DFT results

Q: What does DFT-r2SCAN give for BaPtAuBiSb (P2$_{1}$/m)?
A: The cell volume per atom is 26 A^3/atom.